First-principles data

crystal & space group & theory & ion-clamped dielectric constant \\
\hline
CoSnTa2O8 & C2/c & HSE06, on the structure from r2SCAN+U & 4.40 \\